First-principles data

Crystal, Space group, System, Functional, Remark, Result
Mn12Ge5, "R32, no. 155", "neutral point defect V_Ge (11-fold site), 34-atom cell, Mn-rich", DFT (PBEsol), doubtful, defect formation energy 2.2 eV
Mn2Co3Si, "Cmmm, no. 65", "(0 1 0) face, 11.9 Å film", DFT (r2SCAN), -, surface energy 2.0 J/m²